Relaxed structures from a DFT study of a free-standing (100) film of 6 cation layers cut from polar orthorhombic (Pca21) HfO2; polar axis c, 1×2 cell, bare, doped with 1 Zr for Hf per 51 Å² cell

They can include metastable forms, forms that only their symmetry keeps from distorting, and reference structures, such as a clean host or a free molecule. Many lattices were held, and may come from another functional. Learned potentials proposed many of the starting structures, and made any amorphous part.

A film (23 Hf, 48 O and 1 Zr atoms), relaxed in r2SCAN+rVV10:
72
Lattice="5.0147 0 0 0 10.0762 0 0 0 29.3" pbc="T T F"
O 2.485 2.437 7.023
O 2.486 7.476 7.024
O 0.034 0.092 7.211
O 0.034 5.13 7.211
Hf 1.299 3.718 7.955
Hf 1.299 8.756 7.956
Hf 3.725 1.267 8.134
Hf 3.725 6.305 8.134
O 4.801 2.819 8.831
O 4.801 7.857 8.832
O 2.413 4.98 9.063
O 2.413 10.018 9.063
O 2.391 2.476 9.611
O 2.391 7.514 9.611
O 4.77 0.378 9.93
O 4.77 5.416 9.93
Hf 3.704 3.744 10.538
Hf 3.705 8.782 10.539
Hf 1.317 1.244 10.85
Hf 1.317 6.282 10.851
O 0.31 2.966 11.448
O 0.31 8.004 11.449
O 2.671 5.005 11.824
O 2.671 10.043 11.825
O 2.684 2.493 12.183
O 2.684 7.531 12.184
O 0.318 0.469 12.601
O 0.318 5.507 12.601
Hf 1.338 3.748 13.171
Hf 1.338 8.786 13.171
Hf 3.691 1.237 13.493
Hf 3.692 6.275 13.493
O 4.7 3 14.061
O 4.7 8.038 14.063
O 2.339 5.014 14.495
O 2.338 10.052 14.496
O 2.338 2.495 14.796
O 2.338 7.533 14.798
O 4.699 0.481 15.231
O 4.7 5.519 15.232
Hf 3.691 3.756 15.8
Hf 3.691 8.794 15.801
Hf 1.337 1.23 16.122
Hf 1.338 6.267 16.122
O 0.318 2.989 16.692
O 0.317 8.025 16.694
O 2.684 5.013 17.107
O 2.683 10.05 17.109
O 2.672 2.487 17.466
O 2.672 7.524 17.468
O 0.308 0.445 17.844
O 0.312 5.487 17.849
Hf 1.32 3.765 18.442
Hf 1.315 8.797 18.443
Hf 3.702 1.225 18.751
Hf 3.705 6.266 18.757
O 4.773 2.895 19.363
O 4.769 7.938 19.371
O 2.408 4.983 19.679
O 2.384 10.036 19.68
O 2.412 2.459 20.226
O 2.409 7.503 20.227
O 4.79 0.308 20.461
O 4.802 5.339 20.469
Hf 3.724 3.783 21.151
Hf 3.71 8.836 21.156
Hf 1.29 1.206 21.334
Zr 1.289 6.247 21.372
O 0.034 2.617 22.085
O 0.001 7.665 22.104
O 2.49 4.948 22.277
O 2.468 9.999 22.271

A film (23 Hf, 48 O and 1 Zr atoms), relaxed in r2SCAN+rVV10:
72
Lattice="5.0147 0 0 0 10.0762 0 0 0 29.3" pbc="T T F"
O 2.478 2.45 7.021
O 2.478 7.487 7.021
O 0.027 0.104 7.21
O 0.027 5.142 7.21
Hf 1.292 3.73 7.954
Hf 1.292 8.768 7.954
Hf 3.718 1.279 8.132
Hf 3.718 6.317 8.133
O 4.794 2.831 8.83
O 4.794 7.869 8.829
O 2.405 4.993 9.062
O 2.406 10.031 9.062
O 2.385 2.489 9.608
O 2.384 7.527 9.609
O 4.763 0.391 9.929
O 4.763 5.429 9.929
Hf 3.698 3.756 10.537
Hf 3.698 8.794 10.537
Hf 1.311 1.256 10.848
Hf 1.311 6.294 10.849
O 0.304 2.979 11.446
O 0.304 8.017 11.446
O 2.665 5.018 11.823
O 2.665 10.056 11.822
O 2.679 2.506 12.18
O 2.678 7.544 12.18
O 0.313 0.482 12.598
O 0.313 5.521 12.599
Hf 1.332 3.761 13.168
Hf 1.332 8.799 13.168
Hf 3.686 1.249 13.489
Hf 3.685 6.287 13.49
O 4.694 3.013 14.059
O 4.693 8.051 14.058
O 2.332 5.027 14.494
O 2.333 10.065 14.492
O 2.333 2.508 14.792
O 2.332 7.545 14.794
O 4.694 0.493 15.226
O 4.693 5.532 15.228
Hf 3.687 3.768 15.797
Hf 3.686 8.806 15.796
Hf 1.333 1.241 16.116
Hf 1.331 6.278 16.119
O 0.313 2.999 16.688
O 0.313 8.038 16.688
O 2.678 5.024 17.108
O 2.679 10.062 17.103
O 2.669 2.499 17.459
O 2.667 7.536 17.462
O 0.304 0.456 17.836
O 0.299 5.493 17.84
Hf 1.314 3.773 18.439
Hf 1.313 8.812 18.435
Hf 3.702 1.242 18.745
Hf 3.694 6.272 18.75
O 4.778 2.899 19.361
O 4.77 7.941 19.36
O 2.362 5.025 19.681
O 2.384 10.053 19.674
O 2.408 2.476 20.216
O 2.407 7.525 20.217
O 4.793 0.311 20.452
O 4.777 5.359 20.463
Zr 3.717 3.798 21.194
Hf 3.72 8.838 21.15
Hf 1.3 1.202 21.317
Hf 1.285 6.265 21.318
O 0.048 2.616 22.089
O 0.029 7.672 22.079
O 2.458 4.995 22.279
O 2.484 10.011 22.262

A film (23 Hf, 48 O and 1 Zr atoms), relaxed in r2SCAN+rVV10:
72
Lattice="5.0147 0 0 0 10.0762 0 0 0 29.3" pbc="T T F"
O 2.459 2.435 7.024
O 2.46 7.473 7.024
O 0.009 0.09 7.213
O 0.009 5.128 7.213
Hf 1.274 3.716 7.957
Hf 1.274 8.754 7.957
Hf 3.699 1.265 8.135
Hf 3.7 6.303 8.135
O 4.774 2.818 8.832
O 4.775 7.856 8.832
O 2.387 4.979 9.065
O 2.387 10.017 9.065
O 2.365 2.475 9.611
O 2.366 7.513 9.61
O 4.744 0.378 9.932
O 4.745 5.415 9.931
Hf 3.679 3.742 10.539
Hf 3.68 8.78 10.539
Hf 1.292 1.242 10.851
Hf 1.293 6.279 10.85
O 0.285 2.965 11.448
O 0.287 8.003 11.448
O 2.647 5.003 11.826
O 2.646 10.041 11.826
O 2.659 2.491 12.183
O 2.661 7.529 12.182
O 0.294 0.469 12.602
O 0.295 5.507 12.6
Hf 1.313 3.747 13.171
Hf 1.315 8.785 13.17
Hf 3.666 1.236 13.493
Hf 3.669 6.274 13.493
O 4.672 3 14.059
O 4.675 8.039 14.06
O 2.315 5.014 14.495
O 2.313 10.052 14.497
O 2.31 2.495 14.796
O 2.315 7.534 14.794
O 4.673 0.482 15.232
O 4.679 5.517 15.229
Hf 3.664 3.755 15.799
Hf 3.667 8.795 15.797
Hf 1.311 1.232 16.123
Hf 1.318 6.266 16.118
O 0.288 2.986 16.689
O 0.296 8.03 16.688
O 2.674 5.022 17.108
O 2.657 10.05 17.112
O 2.646 2.483 17.468
O 2.65 7.528 17.464
O 0.283 0.446 17.848
O 0.295 5.504 17.842
Hf 1.291 8.799 18.438
Zr 1.285 3.764 18.468
Hf 3.684 6.268 18.747
Hf 3.671 1.215 18.754
O 4.73 2.885 19.367
O 4.743 7.94 19.363
O 2.393 4.998 19.692
O 2.358 10.03 19.687
O 2.386 7.497 20.225
O 2.389 2.455 20.25
O 4.805 5.317 20.45
O 4.769 0.299 20.469
Hf 3.707 3.783 21.166
Hf 3.699 8.818 21.159
Hf 1.274 1.187 21.346
Hf 1.282 6.235 21.341
O 0.016 2.608 22.087
O 0.006 7.638 22.08
O 2.474 4.961 22.276
O 2.457 9.978 22.276

A film (23 Hf, 48 O and 1 Zr atoms), relaxed in r2SCAN+rVV10:
72
Lattice="5.0147 0 0 0 10.0762 0 0 0 29.3" pbc="T T F"
O 2.479 2.426 7.022
O 2.479 7.464 7.022
O 0.028 0.08 7.209
O 0.028 5.118 7.209
Hf 1.292 3.706 7.954
Hf 1.292 8.744 7.954
Hf 3.718 1.255 8.132
Hf 3.719 6.293 8.132
O 4.794 2.806 8.829
O 4.794 7.844 8.83
O 2.407 4.968 9.061
O 2.406 10.006 9.062
O 2.385 2.464 9.61
O 2.384 7.502 9.61
O 4.764 0.365 9.929
O 4.764 5.403 9.928
Hf 3.699 3.731 10.537
Hf 3.698 8.769 10.537
Hf 1.311 1.23 10.849
Hf 1.311 6.268 10.849
O 0.304 2.952 11.447
O 0.302 7.99 11.448
O 2.664 4.991 11.822
O 2.664 10.029 11.823
O 2.678 2.479 12.182
O 2.677 7.517 12.182
O 0.311 0.456 12.599
O 0.311 5.494 12.599
Hf 1.332 3.735 13.169
Hf 1.33 8.773 13.17
Hf 3.684 1.223 13.492
Hf 3.685 6.262 13.491
O 4.695 2.984 14.061
O 4.693 8.025 14.063
O 2.333 5.001 14.49
O 2.33 10.04 14.494
O 2.332 2.482 14.796
O 2.329 7.521 14.795
O 4.692 0.468 15.231
O 4.692 5.504 15.231
Hf 3.687 3.74 15.798
Hf 3.68 8.783 15.8
Hf 1.329 1.22 16.122
Hf 1.33 6.255 16.118
O 0.313 2.977 16.697
O 0.294 8.004 16.703
O 2.672 4.993 17.098
O 2.674 10.04 17.109
O 2.668 2.473 17.468
O 2.647 7.52 17.458
O 0.3 0.437 17.844
O 0.317 5.469 17.849
Hf 1.309 8.797 18.446
Hf 1.321 3.749 18.45
Zr 3.706 6.26 18.744
Hf 3.7 1.219 18.759
O 4.768 2.888 19.367
O 4.753 7.949 19.372
O 2.394 4.991 19.687
O 2.378 10.035 19.683
O 2.407 2.462 20.229
O 2.387 7.509 20.24
O 4.786 0.302 20.47
O 4.814 5.323 20.478
Hf 3.723 3.783 21.167
Hf 3.711 8.824 21.166
Hf 1.289 1.201 21.338
Hf 1.295 6.238 21.355
O 0.03 2.609 22.091
O 0.015 7.644 22.091
O 2.489 4.956 22.278
O 2.471 9.997 22.274

A film (23 Hf, 48 O and 1 Zr atoms), relaxed in r2SCAN+rVV10:
72
Lattice="5.0147 0 0 0 10.0762 0 0 0 29.3" pbc="T T F"
O 2.475 2.442 7.023
O 2.476 7.479 7.021
O 0.025 0.096 7.209
O 0.025 5.134 7.211
Hf 1.29 3.722 7.956
Hf 1.291 8.76 7.953
Hf 3.716 1.271 8.133
Hf 3.716 6.309 8.133
O 4.791 2.824 8.831
O 4.792 7.861 8.829
O 2.404 4.985 9.064
O 2.404 10.022 9.061
O 2.381 2.481 9.61
O 2.384 7.519 9.609
O 4.76 0.384 9.928
O 4.761 5.421 9.93
Hf 3.695 3.749 10.538
Hf 3.696 8.787 10.537
Hf 1.306 1.249 10.85
Hf 1.309 6.287 10.849
O 0.299 2.971 11.449
O 0.305 8.01 11.443
O 2.663 5.01 11.826
O 2.661 10.049 11.822
O 2.673 2.499 12.183
O 2.679 7.537 12.181
O 0.305 0.474 12.598
O 0.311 5.514 12.601
Hf 1.328 3.755 13.17
Hf 1.331 8.792 13.168
Hf 3.679 1.244 13.49
Hf 3.684 6.28 13.492
O 4.688 3.011 14.059
O 4.695 8.04 14.053
O 2.331 5.019 14.498
O 2.318 10.067 14.492
O 2.327 2.504 14.799
O 2.326 7.535 14.795
O 4.686 0.504 15.228
O 4.691 5.525 15.235
Hf 3.684 3.76 15.799
Zr 3.688 8.798 15.814
Hf 1.327 1.237 16.122
Hf 1.334 6.264 16.125
O 0.307 2.992 16.696
O 0.321 8.022 16.695
O 2.677 5.01 17.115
O 2.658 10.056 17.119
O 2.659 2.486 17.474
O 2.654 7.516 17.488
O 0.284 0.437 17.839
O 0.301 5.484 17.849
Hf 1.306 3.763 18.446
Hf 1.305 8.802 18.452
Hf 3.691 1.225 18.76
Hf 3.695 6.257 18.764
O 4.761 2.894 19.368
O 4.759 7.931 19.368
O 2.381 4.991 19.69
O 2.381 10.031 19.689
O 2.404 2.457 20.238
O 2.404 7.495 20.244
O 4.793 0.295 20.464
O 4.792 5.334 20.469
Hf 3.715 3.782 21.167
Hf 3.716 8.821 21.166
Hf 1.289 1.195 21.344
Hf 1.29 6.233 21.347
O 0.024 2.606 22.089
O 0.025 7.646 22.09
O 2.476 4.951 22.279
O 2.477 9.992 22.277
